Relaxed structures from a DFT study of octafluorocyclobutane adsorbed on bare TiN(111), ending in Ti

They can include metastable forms and reference structures, such as a clean host or a free molecule. Learned potentials proposed many of the starting structures, and made any amorphous part.

A slab (C4F8N36O12Ti48, net moment 9.4 μB), relaxed in r2SCAN+rVV10 with the first 48 atoms held:
108
Lattice="10.3475 0 0 -5.1737 8.9612 0 0 0 29" pbc="T T F"
O 1.725 0 5
O 6.898 0 5
O -0.862 1.494 5
O 4.311 1.494 5
O 1.725 2.987 5
O 6.898 2.987 5
O -0.862 4.481 5
O 4.311 4.481 5
O -3.449 5.974 5
O 1.725 5.974 5
O -0.862 7.468 5
O 4.311 7.468 5
Ti 3.449 0 5.95
Ti 8.623 0 5.95
Ti 0.862 1.494 5.95
Ti 6.036 1.494 5.95
Ti -1.725 2.987 5.95
Ti 3.449 2.987 5.95
Ti 0.862 4.481 5.95
Ti 6.036 4.481 5.95
Ti -1.725 5.974 5.95
Ti 3.449 5.974 5.95
Ti -4.311 7.468 5.95
Ti 0.862 7.468 5.95
N 0 0 7.17
N 5.174 0 7.17
N 2.587 1.494 7.17
N 7.761 1.494 7.17
N 0 2.987 7.17
N 5.174 2.987 7.17
N -2.587 4.481 7.17
N 2.587 4.481 7.17
N 0 5.974 7.17
N 5.174 5.974 7.17
N -2.587 7.468 7.17
N 2.587 7.468 7.17
Ti 1.725 0 8.389
Ti 6.898 0 8.389
Ti -0.862 1.494 8.389
Ti 4.311 1.494 8.389
Ti 1.725 2.987 8.389
Ti 6.898 2.987 8.389
Ti -0.862 4.481 8.389
Ti 4.311 4.481 8.389
Ti -3.449 5.974 8.389
Ti 1.725 5.974 8.389
Ti -0.862 7.468 8.389
Ti 4.311 7.468 8.389
N 3.451 0.003 9.632
N 8.626 0.003 9.629
N 0.865 1.497 9.63
N 6.036 1.496 9.63
N -1.723 2.991 9.628
N 3.451 2.989 9.63
N 0.865 4.484 9.629
N 6.037 4.483 9.63
N -1.724 5.979 9.63
N 3.451 5.977 9.629
N -4.308 7.471 9.631
N 0.864 7.472 9.63
Ti 0 0 10.867
Ti 5.17 0 10.872
Ti 2.589 1.493 10.874
Ti 7.762 1.495 10.866
Ti 0.001 2.988 10.865
Ti 5.174 2.989 10.867
Ti -2.587 4.482 10.865
Ti 2.588 4.481 10.866
Ti 0.001 5.975 10.867
Ti 5.176 5.976 10.87
Ti -2.585 7.472 10.874
Ti 2.587 7.469 10.865
N 1.728 0.004 12.089
N 6.9 0.004 12.081
N -0.859 1.498 12.082
N 4.314 1.496 12.09
N 1.727 2.993 12.083
N 6.9 2.994 12.081
N -0.859 4.484 12.082
N 4.314 4.484 12.085
N -3.446 5.98 12.086
N 1.73 5.978 12.081
N -0.861 7.476 12.091
N 4.314 7.474 12.085
Ti 3.451 0.015 13.245
Ti 8.624 0.013 13.209
Ti 0.868 1.507 13.207
Ti 6.05 1.506 13.207
Ti -1.721 2.995 13.21
Ti 3.452 2.996 13.214
Ti 0.868 4.493 13.21
Ti 6.041 4.492 13.212
Ti -1.714 5.978 13.207
Ti 3.456 5.984 13.21
Ti -4.309 7.477 13.22
Ti 0.873 7.472 13.208
F -1.555 8.771 15.893
F -4.017 7.815 16.44
F 0.556 0.938 16.794
C 2.957 0.397 16.916
F 3.138 1.717 16.882
C -3.725 8.959 17.085
F -1.383 7.524 18.238
C -1.914 8.749 18.33
C -3.458 8.698 18.611
F 3.982 0.549 19.146
F -3.93 7.555 19.1
F 1.314 0.768 19.364

A slab (C4F8N36O12Ti48, net moment 9.5 μB), relaxed in r2SCAN+rVV10 with the first 48 atoms held:
108
Lattice="10.3475 0 0 -5.1737 8.9612 0 0 0 29" pbc="T T F"
O 1.725 0 5
O 6.898 0 5
O -0.862 1.494 5
O 4.311 1.494 5
O 1.725 2.987 5
O 6.898 2.987 5
O -0.862 4.481 5
O 4.311 4.481 5
O -3.449 5.974 5
O 1.725 5.974 5
O -0.862 7.468 5
O 4.311 7.468 5
Ti 3.449 0 5.95
Ti 8.623 0 5.95
Ti 0.862 1.494 5.95
Ti 6.036 1.494 5.95
Ti -1.725 2.987 5.95
Ti 3.449 2.987 5.95
Ti 0.862 4.481 5.95
Ti 6.036 4.481 5.95
Ti -1.725 5.974 5.95
Ti 3.449 5.974 5.95
Ti -4.311 7.468 5.95
Ti 0.862 7.468 5.95
N 0 0 7.17
N 5.174 0 7.17
N 2.587 1.494 7.17
N 7.761 1.494 7.17
N 0 2.987 7.17
N 5.174 2.987 7.17
N -2.587 4.481 7.17
N 2.587 4.481 7.17
N 0 5.974 7.17
N 5.174 5.974 7.17
N -2.587 7.468 7.17
N 2.587 7.468 7.17
Ti 1.725 0 8.389
Ti 6.898 0 8.389
Ti -0.862 1.494 8.389
Ti 4.311 1.494 8.389
Ti 1.725 2.987 8.389
Ti 6.898 2.987 8.389
Ti -0.862 4.481 8.389
Ti 4.311 4.481 8.389
Ti -3.449 5.974 8.389
Ti 1.725 5.974 8.389
Ti -0.862 7.468 8.389
Ti 4.311 7.468 8.389
N 3.451 0.003 9.63
N 8.625 0.003 9.63
N 0.864 1.496 9.63
N 6.038 1.497 9.629
N -1.723 2.991 9.63
N 3.451 2.99 9.63
N 0.865 4.484 9.629
N 6.038 4.484 9.63
N -1.723 5.978 9.63
N 3.451 5.977 9.63
N -4.31 7.471 9.63
N 0.865 7.471 9.63
Ti 0.001 0 10.869
Ti 5.175 0.001 10.866
Ti 2.588 1.495 10.868
Ti 7.762 1.495 10.868
Ti 0.001 2.988 10.866
Ti 5.175 2.989 10.867
Ti -2.586 4.481 10.867
Ti 2.588 4.482 10.867
Ti 0.001 5.976 10.868
Ti 5.176 5.976 10.871
Ti -2.587 7.469 10.868
Ti 2.588 7.468 10.867
N 1.727 0.004 12.086
N 6.901 0.004 12.085
N -0.858 1.498 12.084
N 4.316 1.498 12.083
N 1.728 2.993 12.084
N 6.902 2.992 12.084
N -0.859 4.484 12.084
N 4.314 4.484 12.086
N -3.445 5.979 12.087
N 1.729 5.979 12.085
N -0.859 7.474 12.084
N 4.315 7.473 12.087
Ti 3.457 0.012 13.211
Ti 8.627 0.013 13.213
Ti 0.87 1.505 13.211
Ti 6.044 1.503 13.211
Ti -1.718 2.996 13.212
Ti 3.454 2.993 13.212
Ti 0.867 4.492 13.211
Ti 6.043 4.489 13.213
Ti -1.713 5.983 13.21
Ti 3.456 5.984 13.214
Ti -4.306 7.477 13.221
Ti 0.867 7.476 13.212
F -4.132 7.716 16.341
F 4.053 5.148 16.612
F 6.719 5.136 16.86
F 3.593 7.771 16.887
C 5.912 7.343 17.6
C 4.491 5.656 17.776
C 6.056 5.793 17.814
C 4.363 7.221 17.828
F -3.781 8.109 18.467
F 3.945 4.998 18.795
F 6.56 5.496 19.016
F 3.997 7.658 19.038

A slab (C4F8N36O12Ti48, net moment 9.4 μB), relaxed in r2SCAN+rVV10 with the first 48 atoms held:
108
Lattice="10.3475 0 0 -5.1737 8.9612 0 0 0 29" pbc="T T F"
O 1.725 0 5
O 6.898 0 5
O -0.862 1.494 5
O 4.311 1.494 5
O 1.725 2.987 5
O 6.898 2.987 5
O -0.862 4.481 5
O 4.311 4.481 5
O -3.449 5.974 5
O 1.725 5.974 5
O -0.862 7.468 5
O 4.311 7.468 5
Ti 3.449 0 5.95
Ti 8.623 0 5.95
Ti 0.862 1.494 5.95
Ti 6.036 1.494 5.95
Ti -1.725 2.987 5.95
Ti 3.449 2.987 5.95
Ti 0.862 4.481 5.95
Ti 6.036 4.481 5.95
Ti -1.725 5.974 5.95
Ti 3.449 5.974 5.95
Ti -4.311 7.468 5.95
Ti 0.862 7.468 5.95
N 0 0 7.17
N 5.174 0 7.17
N 2.587 1.494 7.17
N 7.761 1.494 7.17
N 0 2.987 7.17
N 5.174 2.987 7.17
N -2.587 4.481 7.17
N 2.587 4.481 7.17
N 0 5.974 7.17
N 5.174 5.974 7.17
N -2.587 7.468 7.17
N 2.587 7.468 7.17
Ti 1.725 0 8.389
Ti 6.898 0 8.389
Ti -0.862 1.494 8.389
Ti 4.311 1.494 8.389
Ti 1.725 2.987 8.389
Ti 6.898 2.987 8.389
Ti -0.862 4.481 8.389
Ti 4.311 4.481 8.389
Ti -3.449 5.974 8.389
Ti 1.725 5.974 8.389
Ti -0.862 7.468 8.389
Ti 4.311 7.468 8.389
N 3.451 0.003 9.63
N 8.624 0.004 9.63
N 0.865 1.497 9.629
N 6.038 1.497 9.63
N -1.723 2.99 9.63
N 3.452 2.99 9.63
N 0.863 4.485 9.629
N 6.038 4.484 9.63
N -1.722 5.978 9.63
N 3.451 5.978 9.629
N -4.309 7.471 9.629
N 0.864 7.471 9.63
Ti 0.001 0.002 10.868
Ti 5.174 0.002 10.873
Ti 2.587 1.493 10.867
Ti 7.76 1.495 10.867
Ti 0 2.988 10.866
Ti 5.175 2.987 10.867
Ti -2.586 4.483 10.87
Ti 2.588 4.483 10.868
Ti 0.001 5.976 10.868
Ti 5.174 5.975 10.866
Ti -2.586 7.469 10.869
Ti 2.586 7.468 10.868
N 1.729 0.006 12.086
N 6.902 0.004 12.087
N -0.861 1.501 12.083
N 4.313 1.5 12.086
N 1.726 2.991 12.082
N 6.9 2.99 12.086
N -0.859 4.486 12.086
N 4.317 4.486 12.082
N -3.447 5.981 12.085
N 1.726 5.981 12.085
N -0.86 7.473 12.087
N 4.313 7.472 12.084
Ti 3.458 0.01 13.219
Ti 8.634 0.012 13.21
Ti 0.864 1.503 13.211
Ti 6.04 1.5 13.218
Ti -1.72 3 13.212
Ti 3.452 3.004 13.207
Ti 0.873 4.489 13.209
Ti 6.045 4.491 13.211
Ti -1.72 5.983 13.216
Ti 3.455 5.98 13.211
Ti -4.309 7.481 13.211
Ti 0.867 7.481 13.22
F 3.395 0.322 16.382
F 1.044 7.441 16.413
F 5.446 1.054 16.683
F -0.998 6.745 16.828
C 4.527 0.159 17.074
C -0.067 7.663 17.123
C 4.382 0.13 18.636
C 0.123 7.815 18.673
F 1.388 8.121 18.989
F -2.047 8.814 19.011
F 4.835 1.199 19.285
F -0.309 6.802 19.419

A slab (C4F8N36O12Ti48, net moment 0.6 μB), relaxed in r2SCAN+rVV10 with the first 48 atoms held:
108
Lattice="10.3475 0 0 -5.1737 8.9612 0 0 0 29" pbc="T T F"
O 1.725 0 5
O 6.898 0 5
O -0.862 1.494 5
O 4.311 1.494 5
O 1.725 2.987 5
O 6.898 2.987 5
O -0.862 4.481 5
O 4.311 4.481 5
O -3.449 5.974 5
O 1.725 5.974 5
O -0.862 7.468 5
O 4.311 7.468 5
Ti 3.449 0 5.95
Ti 8.623 0 5.95
Ti 0.862 1.494 5.95
Ti 6.036 1.494 5.95
Ti -1.725 2.987 5.95
Ti 3.449 2.987 5.95
Ti 0.862 4.481 5.95
Ti 6.036 4.481 5.95
Ti -1.725 5.974 5.95
Ti 3.449 5.974 5.95
Ti -4.311 7.468 5.95
Ti 0.862 7.468 5.95
N 0 0 7.17
N 5.174 0 7.17
N 2.587 1.494 7.17
N 7.761 1.494 7.17
N 0 2.987 7.17
N 5.174 2.987 7.17
N -2.587 4.481 7.17
N 2.587 4.481 7.17
N 0 5.974 7.17
N 5.174 5.974 7.17
N -2.587 7.468 7.17
N 2.587 7.468 7.17
Ti 1.725 0 8.389
Ti 6.898 0 8.389
Ti -0.862 1.494 8.389
Ti 4.311 1.494 8.389
Ti 1.725 2.987 8.389
Ti 6.898 2.987 8.389
Ti -0.862 4.481 8.389
Ti 4.311 4.481 8.389
Ti -3.449 5.974 8.389
Ti 1.725 5.974 8.389
Ti -0.862 7.468 8.389
Ti 4.311 7.468 8.389
N 3.432 0.002 9.622
N 8.625 0 9.628
N 0.853 1.49 9.626
N 6.038 1.496 9.623
N -1.716 2.991 9.628
N 3.434 2.985 9.624
N 0.872 4.481 9.631
N 6.05 4.489 9.632
N -1.707 5.981 9.631
N 3.462 5.973 9.631
N 0.87 7.467 9.627
N 6.034 7.467 9.633
Ti 5.155 0.006 10.825
Ti 7.747 1.504 10.836
Ti 5.163 3 10.816
Ti -2.559 4.492 10.848
Ti 2.557 1.476 10.855
Ti 0.016 2.989 10.851
Ti 2.599 4.489 10.858
Ti 0.037 5.958 10.887
Ti 5.192 5.97 10.887
Ti -2.596 7.449 10.851
Ti 2.59 7.46 10.855
Ti 5.171 8.953 10.867
N 6.859 0.015 12.015
N 4.329 1.474 12.014
N 6.885 2.972 12.021
N -0.85 7.486 12.02
N 1.732 -0.001 12.095
N 9.47 1.499 12.066
N 1.739 2.994 12.09
N -0.861 4.496 12.113
N 4.33 4.466 12.117
N -3.428 5.965 12.123
N 1.726 5.988 12.101
N 4.329 7.461 12.109
Ti 3.486 0.028 13.237
Ti 6.06 1.519 13.248
Ti 3.473 2.902 13.18
Ti -1.692 3.034 13.248
Ti 0.854 4.414 13.25
Ti 6.118 4.439 13.192
Ti 3.422 5.95 13.191
Ti -1.664 6.097 13.225
Ti 0.88 7.539 13.236
Ti 3.46 8.939 13.247
Ti 0.765 1.48 13.291
Ti -4.337 7.543 13.274
F 2.702 4.421 14.434
F 5.159 5.862 14.413
F 6.864 0.043 14.529
F 4.332 1.497 14.527
C -0.096 3.024 14.547
F 6.887 2.996 14.546
F -0.82 7.539 14.533
C 10.182 0.023 14.556
C 0.507 0.797 15.498
C 0.532 2.222 15.502
F 1.399 0.221 16.358
F 1.426 2.762 16.374

The free adsorbate (C4F8), relaxed in r2SCAN+rVV10:
12
C4F8
F -2.037 -0.001 -0.896
C -1.108 -0.001 0.058
F -1.685 -0.003 1.266
C 0 1.107 -0.069
F 0.012 1.675 -1.281
F -0.011 2.044 0.878
C 1.106 0.001 0.081
F 1.658 0 1.3
F 2.055 0.003 -0.854
C 0.002 -1.107 -0.072
F 0.015 -1.672 -1.285
F -0.007 -2.046 0.874

A slab (C4F8N36O12Ti48, net moment 7.4 μB), relaxed in rev-vdW-DF2 with the first 48 atoms held:
108
Lattice="10.362 0 0 -5.181 8.9737 0 0 0 29.0406" pbc="T T F"
O 1.727 0 5.007
O 6.908 0 5.007
O -0.863 1.496 5.007
O 4.317 1.496 5.007
O 1.727 2.991 5.007
O 6.908 2.991 5.007
O -0.863 4.487 5.007
O 4.317 4.487 5.007
O -3.454 5.982 5.007
O 1.727 5.982 5.007
O -0.863 7.479 5.007
O 4.317 7.479 5.007
Ti 3.454 0 5.958
Ti 8.635 0 5.958
Ti 0.863 1.496 5.958
Ti 6.045 1.496 5.958
Ti -1.727 2.991 5.958
Ti 3.454 2.991 5.958
Ti 0.863 4.487 5.958
Ti 6.045 4.487 5.958
Ti -1.727 5.982 5.958
Ti 3.454 5.982 5.958
Ti -4.317 7.479 5.958
Ti 0.863 7.479 5.958
N 0 0 7.18
N 5.181 0 7.18
N 2.591 1.496 7.18
N 7.772 1.496 7.18
N 0 2.991 7.18
N 5.181 2.991 7.18
N -2.591 4.487 7.18
N 2.591 4.487 7.18
N 0 5.982 7.18
N 5.181 5.982 7.18
N -2.591 7.479 7.18
N 2.591 7.479 7.18
Ti 1.727 0 8.401
Ti 6.908 0 8.401
Ti -0.863 1.496 8.401
Ti 4.317 1.496 8.401
Ti 1.727 2.991 8.401
Ti 6.908 2.991 8.401
Ti -0.863 4.487 8.401
Ti 4.317 4.487 8.401
Ti -3.454 5.982 8.401
Ti 1.727 5.982 8.401
Ti -0.863 7.479 8.401
Ti 4.317 7.479 8.401
N 3.456 0.003 9.641
N 8.636 0.003 9.641
N 0.865 1.499 9.641
N 6.046 1.499 9.641
N -1.725 2.995 9.641
N 3.456 2.995 9.641
N 0.865 4.49 9.641
N 6.046 4.49 9.641
N -1.725 5.985 9.641
N 3.456 5.986 9.641
N -4.316 7.481 9.641
N 0.865 7.481 9.641
Ti 0 0.001 10.88
Ti 5.181 0.001 10.88
Ti 2.591 1.497 10.88
Ti 7.772 1.497 10.881
Ti 0 2.993 10.881
Ti 5.181 2.993 10.881
Ti -2.59 4.488 10.882
Ti 2.591 4.488 10.881
Ti 0 5.984 10.881
Ti 5.181 5.983 10.881
Ti -2.59 7.479 10.881
Ti 2.591 7.479 10.88
N 1.729 0.004 12.11
N 6.91 0.004 12.11
N -0.862 1.5 12.111
N 4.319 1.5 12.11
N 1.729 2.996 12.111
N 6.91 2.996 12.112
N -0.862 4.491 12.112
N 4.319 4.491 12.111
N -3.452 5.987 12.112
N 1.729 5.987 12.111
N -0.862 7.482 12.111
N 4.319 7.482 12.11
Ti 3.459 0.009 13.217
Ti 8.64 0.008 13.217
Ti 0.868 1.504 13.217
Ti 6.048 1.503 13.216
Ti -1.722 2.999 13.22
Ti 3.458 3 13.218
Ti 0.868 4.495 13.219
Ti 6.048 4.495 13.219
Ti -1.722 5.991 13.22
Ti 3.458 5.991 13.218
Ti -4.314 7.488 13.216
Ti 0.868 7.487 13.218
F 8.297 2.786 16.589
F -2.094 6.224 16.583
F 6.217 4.488 16.809
F -0.066 4.523 17.082
C 8.21 3.392 17.797
C 7.081 4.497 17.841
C -2.17 5.621 17.793
C -1.057 4.516 17.99
F 8.152 2.469 18.767
F -2.244 6.546 18.76
F 6.406 4.494 19.007
F -0.544 4.522 19.237

A slab (C4F8N36O12Ti48, net moment 6.9 μB), relaxed in vdW-DF2 with the first 48 atoms held:
108
Lattice="10.6041 0 0 -5.3021 9.1834 0 0 0 29.7192" pbc="T T F"
O 1.768 0 5.124
O 7.069 0 5.124
O -0.883 1.531 5.124
O 4.418 1.531 5.124
O 1.768 3.061 5.124
O 7.069 3.061 5.124
O -0.883 4.592 5.124
O 4.418 4.592 5.124
O -3.535 6.122 5.124
O 1.768 6.122 5.124
O -0.883 7.653 5.124
O 4.418 7.653 5.124
Ti 3.534 0 6.098
Ti 8.837 0 6.098
Ti 0.883 1.531 6.098
Ti 6.186 1.531 6.098
Ti -1.768 3.061 6.098
Ti 3.534 3.061 6.098
Ti 0.883 4.592 6.098
Ti 6.186 4.592 6.098
Ti -1.768 6.122 6.098
Ti 3.534 6.122 6.098
Ti -4.418 7.653 6.098
Ti 0.883 7.653 6.098
N 0 0 7.348
N 5.302 0 7.348
N 2.651 1.531 7.348
N 7.953 1.531 7.348
N 0 3.061 7.348
N 5.302 3.061 7.348
N -2.651 4.592 7.348
N 2.651 4.592 7.348
N 0 6.122 7.348
N 5.302 6.122 7.348
N -2.651 7.653 7.348
N 2.651 7.653 7.348
Ti 1.768 0 8.597
Ti 7.069 0 8.597
Ti -0.883 1.531 8.597
Ti 4.418 1.531 8.597
Ti 1.768 3.061 8.597
Ti 7.069 3.061 8.597
Ti -0.883 4.592 8.597
Ti 4.418 4.592 8.597
Ti -3.535 6.122 8.597
Ti 1.768 6.122 8.597
Ti -0.883 7.653 8.597
Ti 4.418 7.653 8.597
N 3.536 0.003 9.863
N 8.838 0.003 9.863
N 0.885 1.534 9.863
N 6.187 1.533 9.863
N -1.766 3.064 9.863
N 3.536 3.064 9.863
N 0.885 4.594 9.863
N 6.187 4.594 9.863
N -1.766 6.125 9.863
N 3.536 6.125 9.863
N -4.417 7.655 9.863
N 0.885 7.655 9.863
Ti 0 0.001 11.132
Ti 5.302 0 11.132
Ti 2.651 1.531 11.132
Ti 7.954 1.531 11.132
Ti 0 3.062 11.133
Ti 5.302 3.062 11.133
Ti -2.651 4.592 11.134
Ti 2.651 4.592 11.133
Ti 0 6.123 11.133
Ti 5.302 6.122 11.133
Ti -2.651 7.653 11.133
Ti 2.651 7.653 11.132
N 1.769 0.003 12.392
N 7.071 0.003 12.392
N -0.882 1.534 12.393
N 4.42 1.534 12.392
N 1.769 3.065 12.393
N 7.071 3.065 12.394
N -0.882 4.595 12.393
N 4.42 4.595 12.393
N -3.533 6.125 12.394
N 1.769 6.125 12.393
N -0.882 7.656 12.393
N 4.42 7.656 12.392
Ti 3.539 0.008 13.527
Ti 8.841 0.007 13.527
Ti 0.889 1.537 13.526
Ti 6.189 1.537 13.526
Ti -1.763 3.068 13.529
Ti 3.539 3.069 13.528
Ti 0.888 4.599 13.528
Ti 6.189 4.599 13.528
Ti -1.763 6.131 13.529
Ti 3.539 6.13 13.528
Ti -4.415 7.661 13.526
Ti 0.888 7.661 13.526
F 8.633 2.814 16.909
F -1.783 6.358 16.916
F 0.154 4.476 17.238
F 6.686 4.694 17.18
C -1.954 3.464 18.119
C -1.835 5.704 18.123
C -0.776 4.524 18.234
C 7.589 4.644 18.203
F 8.587 2.554 19.124
F -1.8 6.612 19.132
F -0.151 4.489 19.447
F 6.929 4.677 19.397

A slab (C4F8N36O12Ti48), relaxed in rev-vdW-DF2 with the first 48 atoms held:
108
Lattice="10.362 0 0 -5.181 8.9737 0 0 0 29.0406" pbc="T T F"
O 1.727 0 5.007
O 6.908 0 5.007
O -0.863 1.496 5.007
O 4.317 1.496 5.007
O 1.727 2.991 5.007
O 6.908 2.991 5.007
O -0.863 4.487 5.007
O 4.317 4.487 5.007
O -3.454 5.982 5.007
O 1.727 5.982 5.007
O -0.863 7.479 5.007
O 4.317 7.479 5.007
Ti 3.454 0 5.958
Ti 8.635 0 5.958
Ti 0.863 1.496 5.958
Ti 6.045 1.496 5.958
Ti -1.727 2.991 5.958
Ti 3.454 2.991 5.958
Ti 0.863 4.487 5.958
Ti 6.045 4.487 5.958
Ti -1.727 5.982 5.958
Ti 3.454 5.982 5.958
Ti -4.317 7.479 5.958
Ti 0.863 7.479 5.958
N 0 0 7.18
N 5.181 0 7.18
N 2.591 1.496 7.18
N 7.772 1.496 7.18
N 0 2.991 7.18
N 5.181 2.991 7.18
N -2.591 4.487 7.18
N 2.591 4.487 7.18
N 0 5.982 7.18
N 5.181 5.982 7.18
N -2.591 7.479 7.18
N 2.591 7.479 7.18
Ti 1.727 0 8.401
Ti 6.908 0 8.401
Ti -0.863 1.496 8.401
Ti 4.317 1.496 8.401
Ti 1.727 2.991 8.401
Ti 6.908 2.991 8.401
Ti -0.863 4.487 8.401
Ti 4.317 4.487 8.401
Ti -3.454 5.982 8.401
Ti 1.727 5.982 8.401
Ti -0.863 7.479 8.401
Ti 4.317 7.479 8.401
N 3.434 0.003 9.637
N 8.639 -0.001 9.642
N 0.855 1.494 9.641
N 6.045 1.499 9.636
N -1.717 2.996 9.642
N 3.438 2.991 9.64
N 0.874 4.488 9.645
N 6.056 4.496 9.645
N -1.71 5.989 9.645
N 3.467 5.981 9.645
N 0.873 7.476 9.642
N 6.043 7.478 9.647
Ti 5.164 0.004 10.833
Ti 7.756 1.505 10.848
Ti 5.169 3.003 10.837
Ti 2.562 1.481 10.873
Ti 0.016 2.995 10.871
Ti -2.568 4.497 10.862
Ti 2.6 4.503 10.876
Ti 0.035 5.967 10.898
Ti 5.201 5.981 10.905
Ti -2.599 7.458 10.867
Ti 2.595 7.471 10.873
Ti -5.177 8.967 10.88
N 6.867 0.019 12.039
N 4.338 1.475 12.04
N 6.894 2.973 12.042
N -0.849 7.5 12.043
N 9.48 1.501 12.089
N 1.739 2.99 12.109
N -0.861 4.506 12.133
N 4.338 4.467 12.138
N 1.725 6.003 12.139
N 4.327 7.473 12.126
N -3.444 8.972 12.122
N -3.428 5.976 12.152
Ti 3.492 0.029 13.245
Ti 3.466 2.916 13.195
Ti 6.117 4.45 13.202
Ti 3.443 5.941 13.207
Ti -1.665 6.098 13.228
Ti 0.873 7.555 13.239
Ti 0.758 1.478 13.309
Ti 6.067 1.519 13.265
Ti -1.691 3.038 13.256
Ti 0.864 4.403 13.263
Ti 5.997 7.55 13.282
Ti 3.467 8.955 13.253
F 2.694 4.44 14.482
F 5.187 5.875 14.465
F 6.886 0.028 14.559
C 10.195 0.024 14.578
F 4.321 1.509 14.559
C -0.101 3.021 14.57
F 6.899 3.012 14.574
F -0.847 7.516 14.565
C 0.491 0.794 15.535
C 0.512 2.225 15.542
F 1.372 0.207 16.415
F 1.381 2.778 16.446

A slab (C4F8N36O12Ti48), relaxed in vdW-DF2 with the first 48 atoms held:
108
Lattice="10.6041 0 0 -5.3021 9.1834 0 0 0 29.7192" pbc="T T F"
O 1.768 0 5.124
O 7.069 0 5.124
O -0.883 1.531 5.124
O 4.418 1.531 5.124
O 1.768 3.061 5.124
O 7.069 3.061 5.124
O -0.883 4.592 5.124
O 4.418 4.592 5.124
O -3.535 6.122 5.124
O 1.768 6.122 5.124
O -0.883 7.653 5.124
O 4.418 7.653 5.124
Ti 3.534 0 6.098
Ti 8.837 0 6.098
Ti 0.883 1.531 6.098
Ti 6.186 1.531 6.098
Ti -1.768 3.061 6.098
Ti 3.534 3.061 6.098
Ti 0.883 4.592 6.098
Ti 6.186 4.592 6.098
Ti -1.768 6.122 6.098
Ti 3.534 6.122 6.098
Ti -4.418 7.653 6.098
Ti 0.883 7.653 6.098
N 0 0 7.348
N 5.302 0 7.348
N 2.651 1.531 7.348
N 7.953 1.531 7.348
N 0 3.061 7.348
N 5.302 3.061 7.348
N -2.651 4.592 7.348
N 2.651 4.592 7.348
N 0 6.122 7.348
N 5.302 6.122 7.348
N -2.651 7.653 7.348
N 2.651 7.653 7.348
Ti 1.768 0 8.597
Ti 7.069 0 8.597
Ti -0.883 1.531 8.597
Ti 4.418 1.531 8.597
Ti 1.768 3.061 8.597
Ti 7.069 3.061 8.597
Ti -0.883 4.592 8.597
Ti 4.418 4.592 8.597
Ti -3.535 6.122 8.597
Ti 1.768 6.122 8.597
Ti -0.883 7.653 8.597
Ti 4.418 7.653 8.597
N 3.517 0.003 9.86
N 8.839 0 9.865
N 0.875 1.526 9.863
N 6.187 1.531 9.86
N -1.758 3.063 9.864
N 3.52 3.059 9.862
N 0.893 4.593 9.869
N 6.199 4.6 9.869
N -1.751 6.128 9.868
N 3.547 6.122 9.869
N 0.893 7.652 9.866
N 6.185 7.653 9.87
Ti 5.279 0.005 11.098
Ti 2.617 1.509 11.124
Ti 7.93 1.541 11.104
Ti 0.018 3.063 11.116
Ti 5.291 3.075 11.082
Ti -2.618 4.599 11.113
Ti 2.664 4.606 11.126
Ti -2.659 7.63 11.111
Ti 2.652 7.65 11.118
Ti 5.3 9.173 11.135
Ti 0.042 6.104 11.158
Ti 5.327 6.122 11.159
N 7.03 0.016 12.318
N 4.439 1.509 12.313
N 7.055 3.042 12.318
N -0.87 7.67 12.317
N 9.705 1.535 12.365
N 1.785 3.068 12.391
N -0.884 4.609 12.419
N 4.439 4.574 12.419
N -3.513 6.112 12.433
N 1.767 6.137 12.42
N 4.435 7.646 12.413
N -3.524 9.182 12.399
Ti 3.562 2.966 13.499
Ti 6.264 4.541 13.506
Ti 3.51 6.098 13.505
Ti -1.711 6.258 13.537
Ti 3.573 0.028 13.566
Ti 0.781 1.517 13.616
Ti 6.219 1.555 13.588
Ti -1.728 3.109 13.573
Ti 0.861 4.5 13.579
Ti 0.908 7.732 13.563
Ti -4.449 7.751 13.608
Ti 3.555 9.159 13.58
F 2.752 4.536 14.774
F 5.312 6.018 14.76
F 7.06 0.032 14.898
C 10.443 0.04 14.907
F 4.423 1.54 14.892
C -0.111 3.08 14.895
F 7.075 3.092 14.908
F -0.851 7.696 14.897
C 0.45 0.837 15.874
C 0.464 2.27 15.878
F 1.335 0.251 16.796
F 1.33 2.834 16.82
